## ordered GaAlSTe0.5Se1.5 [P1, no. 1]
LDA results
remark: doubtful: it includes the strain energy of another functional's geometry
energy of mixing ΔE_mix (reference states: GaAlSSe2 and GaAlSTe2, both in space group Cc): 2.880 meV per atom